First-principles data

Calculations on the gas-phase ligand exchange via proton transfer WCl5 + CH3CH(CH3)OH → W(CH3CH(CH3)O)Cl4 + HCl with ωB97X-D3(BJ) yield a newly formed W–O bond distance in product 1 of 1.78 Å, a BO_Mayer(W–O) of the new bond in product 1 of 1.34, a Hirshfeld stockholder charge on the first product's tungsten atom of 0.57 e, a newly formed H–Cl bond distance in product 2 of 1.28 Å and a Mayer bond order of the new H-Cl bond in the second product of 0.99.